- TaMo9 (P2_1/m, no. 11): r²SCAN DOS at the Fermi level 0.53 per eV per atom
- LaYTi2O6 (Pmc21): r²SCAN+U electron effective mass mn* (density of states) 2.6 m₀, effective DOS Nc (T = 300 K) 1.1e+20 cm⁻³, spacing of the two lowest conduction bands in the spin channel of the CBM 0.08 eV, effective mass of a hole (m*h) 17 m₀, hole DOS mass mdh 14 m₀, NV (300 K) 1.3e+21 cm⁻³